Calculated properties

We ran r2SCAN+rVV10 on AgN2HO6 [C2/c] and found that its d_NN(H–O) is 1.21 Å, its d_NN(N–O) is 1.23 Å and its d_NN(Ag–O) is 2.47 Å.
When Ta3YO9 [P2_1/m] is calculated with DFT (r2SCAN), the d_NN(Ta–O) is 1.84 Å and the d_NN(Y–O) is 2.32 Å.
When AuLaOTe [P4/nmm] is calculated with DFT (r2SCAN), the d_NN(La–O) is 2.41 Å and the d_NN(Au–Te) is 2.90 Å.
We ran r2SCAN+rVV10 on In2TlRbBr4 [P2/m] and found that its d_NN(In–Br) is 3.29 Å, its d_NN(Tl–Br) is 3.33 Å and its d_NN(Rb–Br) is 3.35 Å.
When quadruple perovskite Mn4Cu3YbO12 is calculated with r2SCAN+U, the d_NN(Mn–O) is 1.92 Å, the d_NN(Cu–O) is 1.96 Å and the d_NN(Yb–O) is 2.52 Å.
When Ti2CuLa5O7S5 [Pnma] is calculated with DFT (r2SCAN), the d_NN(Ti–O) is 1.79 Å, the d_NN(La–O) is 2.33 Å, the d_NN(Cu–S) is 2.34 Å, the d_NN(Ti–S) is 2.37 Å and the d_NN(La–S) is 2.89 Å.
We ran DFT (r2SCAN) on Mg2KCl5 [Cmcm] and found that its d_NN(Mg–Cl) is 2.43 Å and its d_NN(K–Cl) is 3.09 Å.
We ran DFT (r2SCAN) on Ni4TiZrHfAs4 [Pm] and found that its d_NN(Ni–As) is 2.31 Å, its d_NN(Zr–As) is 2.61 Å, its d_NN(Ti–As) is 2.65 Å and its d_NN(Hf–As) is 2.70 Å.
We ran DFT (r2SCAN) on Fe14Y2B [P4_2/mnm] and found that its d_NN(Fe–B) is 2.07 Å, its NN Fe–Fe separation is 2.37 Å, its d_NN(Y–B) is 2.88 Å and its d_NN(Y–Fe) is 3.01 Å.
When ScNi6Si4 [P-6m2] is calculated with DFT (r2SCAN), the d_NN(Ni–Si) is 2.24 Å and the d_NN(Sc–Si) is 2.82 Å.
We ran DFT (r2SCAN) on GaIr3La2Ge4 [P-4m2] and found that its d_NN(Ir–Ge) is 2.44 Å, its d_NN(Ga–Ge) is 2.59 Å and its d_NN(La–Ge) is 3.29 Å.
We ran DFT (r2SCAN) on barium zinc fluoride [I4/mcm] and found that its d_NN(Zn–F) is 1.94 Å and its d_NN(Ba–F) is 2.65 Å.